LaY2Ni9 (R-3m): theory against experiment

Lattice constant c
- lab: 24.48 Å (3R, PuNi3 type, XRD refinement)
- calculated, DFT-r2SCAN: 24.25 Å

Lattice constant a
- lab: 5.02 Å (3R, PuNi3 type, XRD refinement)
- calculated, DFT-r2SCAN: 4.973 Å